First-principles data

orthorhombic TiFeSn<sub>3</sub> in No. 64 / PBE / cell volume per atom 20.2 A^3/atom
WMoO6, sheet, +1.5% uniaxial strain along a shortest lattice vector, other dimensions held / rev-vdW-DF2 / hole effective mass m<sub>h</sub>* harmonically averaged over directions 1.142 m₀ / strain energy 2.283 meV per atom / uniaxial membrane stress (negative in compression) 2.706 N/m